According to r²SCAN, Ag substituting for Pt (site 3 of 3) in IrPt3Si4 in Pm (8.33% Ag) has an a-axis lattice constant of 5.533 Å, a b of 3.589 Å, a lattice parameter c of 6.007 Å, a ⟨dNN⟩ (dopant site, 10-fold coordination) of 2.690 Å and a volume change per atom of 0.532 %.
According to HSE12, the (111) face of antifluorite dipotassium polonide (slab thickness = 4.8 Å) has a conduction band minimum below the vacuum level of 1.44 eV.